Computed values

Q: What does r2SCAN give for CaCu5-type LaCu$_{5}$ (space group #191)?
A: The bulk modulus is 108 GPa.

Task: estimate the r2SCAN result for In1 La3 Mn1 S7 (space group #173).
Answer: bulk modulus 54 GPa

Task: estimate the r2SCAN+rVV10 result for Cs8 In2 O7 (space group #14).
Answer: bulk modulus 35 GPa

Task: estimate the r2SCAN result for Au11 Ga1 Sr1 (space group #12).
Answer: bulk modulus 114 GPa

Task: estimate the r2SCAN result for HfTiB4 (space group P6/mmm).
Answer: bulk modulus 257 GPa

Q: What does r2SCAN give for LaMgAgIn (space group F-43m)?
A: The bulk modulus is 57 GPa.

Task: estimate the r2SCAN result for Ag4 F1 S1 (space group #2).
Answer: bulk modulus 68 GPa

Q: What does r2SCAN give for Gd2 O5 Zr1 (space group #63)?
A: The bulk modulus is 145 GPa.